DFT results

PBE predicts that RuNbN2 (space group P-6m2) (on the lattice of TaNbN2) has a DOS within ~0.2 eV of E_F of 0.926 states/eV per atom and an average electron speed at the Fermi level of 2.612 10⁵ m/s.